compound & space group & system & functional & result \\
\hline
NaBrCl2 & P63/mmc, #194 & - & DFT (LDA) & mean atomic volume 28 A^3/atom \\
LaCu4In & F-43m, #216 & +1% biaxial strain parallel to (001) & PET-OMat-S (machine-learned potential) & E_strain 1.115 meV atom⁻¹; average in-plane normal stress (+ tensile, − compressive) 1.039 GPa \\